{"formula": "HBr adsorbed on the bare (110) facet of Ta", "case": "coverage 0.81 per nm², intact", "xc": "RPBE", "remark": "the same calculation in r2SCAN+rVV10 missed its lab check; at best metastable, as a reacted form is lower in r2SCAN+rVV10", "adsorption energy (negative if bound) [eV]": 0.01}
{"formula": "SiHMe3 adsorbed on bare bixbyite In2O3(111)", "case": "coverage 0.56 per nm², intact", "xc": "RPBE-D3//r2SCAN+rVV10", "remark": "not checked against measurements; at best metastable, as a reacted form is lower in r2SCAN+rVV10", "adsorption energy (negative if bound) [eV]": -0.70}